crystal	symmetry	case	method	result
ordered Hf0.75Zr0.25RhCuZn	I222, orthorhombic	-	PBEsol	density of states N(E) averaged over approximately EF ± 0.4 eV 0.553 states/eV per atom; mixing energy relative to HfRhCuZn and ZrRhCuZn in the I-4m2 structure 0.056 meV/atom
intermetallic TiAu2	I4/mmm, tetragonal	platinum substitutional on gold, 1/18 substitution	r²SCAN	density of states N(E) averaged over approximately EF ± 0.4 eV 0.548 states/eV per atom; spin polarization around the Fermi energy 24.29 %; total magnetic moment per cell 2.759 Bohr magnetons; highest spin moment of any atom 0.569 Bohr magnetons
lanthanum platinum palladium phosphide (La2PtPdP2)	P-6m2, hexagonal	neutral vacant lanthanum site, calculated in a cell of 24 atoms	SG4	density of states N(E) averaged over approximately EF ± 0.4 eV 0.371 states/eV per atom
A15 Mo3Ge	-	aluminum substitutional on germanium, dopant: Al, 25%	r²SCAN	density of states N(E) averaged over approximately EF ± 0.4 eV 0.477 states/eV per atom
Sn5Ge4Si3	Cm, monoclinic	neutral antisite silicon on the tin sublattice (next to 1 Ge, 1 Si and 2 Sn), calculated in a cell of 36 atoms	r2SCAN+SOC	density of states N(E) averaged over approximately EF ± 0.4 eV 0.101 states/eV per atom
tantalum boride (Ta3B2)	P4/mbm, tetragonal	-	HSE12s	density of states N(E) averaged over approximately EF ± 0.4 eV 0.228 states/eV per atom
B2 NiAl	Pm-3m	Sc substituting for Ni, 1 in 16	HSE06	density of states N(E) averaged over approximately EF ± 0.4 eV 0.339 states/eV per atom
intermetallic Rh2Pt	P-3m1, trigonal	-	HISS	density of states N(E) averaged over approximately EF ± 0.4 eV 0.951 states/eV per atom
full-Heusler Co2FeAl	-	lithium substitutional on cobalt, dopant: Li, 25%	r2SCAN+SOC	density of states N(E) averaged over approximately EF ± 0.4 eV 0.404 states/eV per atom; total magnetic moment per cell 8.972 Bohr magnetons; highest spin moment of any atom 2.911 Bohr magnetons; magnitude of the largest atomic orbital magnetic moment 0.045 Bohr magnetons
Sc5SbBi4	Immm, orthorhombic	neutral vacant bismuth site (site 1 of 2), calculated in a cell of 30 atoms	LDA	density of states N(E) averaged over approximately EF ± 0.4 eV 0.347 states/eV per atom
intermetallic Ca5Pb3	P63/mcm, hexagonal	silver substitutional on lead, 1/12 substitution	BEEF-vdW	density of states N(E) averaged over approximately EF ± 0.4 eV 0.580 states/eV per atom
palladium nickel germanide (PdNiGe)	P4/nmm, tetragonal	-	HSE06	density of states N(E) averaged over approximately EF ± 0.4 eV 0.141 states/eV per atom
Ir3Pt	I4/mmm	neutral Ir vacancy (site 2 of 2), 32-atom cell	HSE06	density of states N(E) averaged over approximately EF ± 0.4 eV 0.790 states/eV per atom
filled skutterudite LaRu4As12	-	lead substitutional on arsenic, 1/24 substitution	PBEsol	density of states N(E) averaged over approximately EF ± 0.4 eV 0.385 states/eV per atom
NaCl-type ZnS	-	-	PBEsol	density of states N(E) averaged over approximately EF ± 0.4 eV 0.296 states/eV per atom
titanium cobalt selenide (Ti6CoSe2)	P31m, trigonal	neutral vacant titanium site (11-fold site), calculated in a cell of 27 atoms	r²SCAN	density of states N(E) averaged over approximately EF ± 0.4 eV 0.815 states/eV per atom
chromium phosphide (CrP)	P-6m2, hexagonal	sulfur substitutional on phosphorus, dopant: S, 25%	HSE06	density of states N(E) averaged over approximately EF ± 0.4 eV 0.317 states/eV per atom
Pd7Cu3	C2/m	neutral Pd vacancy (site 1 of 4), 30-atom cell	HSE06	density of states N(E) averaged over approximately EF ± 0.4 eV 0.600 states/eV per atom
ordered LaAu2In0.5Ga1.5	P-4m2, tetragonal	neutral vacant gold site (site 3 of 3), calculated in a cell of 30 atoms	PBEsol	density of states N(E) averaged over approximately EF ± 0.4 eV 0.571 states/eV per atom
ordered Hf2.5Zr0.5Fe4In	C2/m, monoclinic	-	PBEsol	density of states N(E) averaged over approximately EF ± 0.4 eV 1.061 states/eV per atom; mixing energy relative to Hf3Fe4In and Zr3Fe4In in the R-3m structure 5.015 meV/atom
ordered Ba0.5Sr0.25Ca0.25	P4mm, tetragonal	neutral antisite barium on the calcium sublattice, calculated in a cell of 32 atoms	PBEsol	density of states N(E) averaged over approximately EF ± 0.4 eV 1.376 states/eV per atom
Mg6CuGa2	P-62m	-	PBEsol	density of states N(E) averaged over approximately EF ± 0.4 eV 0.388 states/eV per atom
CsCl-type RhIn	Pm-3m	Si substituting for In, 12.5% Si	HISS	density of states N(E) averaged over approximately EF ± 0.4 eV 0.444 states/eV per atom
intermetallic Hf3WAl8	Cm, monoclinic	neutral vacant hafnium site (next to 12 Al and 4 Hf), calculated in a cell of 36 atoms	HSE06	density of states N(E) averaged over approximately EF ± 0.4 eV 0.394 states/eV per atom
cobalt nickel copper silicide (CoNiCuSi)	F-43m, cubic	manganese substitutional on cobalt, 1/8 substitution	HISS	density of states N(E) averaged over approximately EF ± 0.4 eV 0.254 states/eV per atom; spin polarization around the Fermi energy -8.77 %
NbRhP	Pnma	neutral Nb vacancy, 24-atom cell	HSE06	density of states N(E) averaged over approximately EF ± 0.4 eV 0.344 states/eV per atom
rhodium sulfide (Rh3S8)	R-3, rhombohedral	-	MS-B86bl	density of states N(E) averaged over approximately EF ± 0.4 eV 0.337 states/eV per atom
gamma-Nb4N3	I4/mmm, tetragonal	selenium substitutional on nitrogen (site 1 of 2), 1/15 substitution	PBEsol	density of states N(E) averaged over approximately EF ± 0.4 eV 0.425 states/eV per atom
Cd2SnPbAs2Sb2	P1	-	PBEsol	density of states N(E) averaged over approximately EF ± 0.4 eV 0.133 states/eV per atom; mixing energy relative to CdSnAsSb and CdPbAsSb in the Cc structure 0.193 meV/atom
Ru4GeSi3	P4/mmm	Ga substituting for Ge, 1 in 4	PBEsol	density of states N(E) averaged over approximately EF ± 0.4 eV 0.188 states/eV per atom
SnGe5	P-3m1	neutral Ge vacancy (site 5 of 5), 36-atom cell	PBEsol	density of states N(E) averaged over approximately EF ± 0.4 eV 0.224 states/eV per atom
Ag3AsO4	P-43n	Hg substituting for Ag, 1 in 12	v2-sregTM	density of states N(E) averaged over approximately EF ± 0.4 eV 0.066 states/eV per atom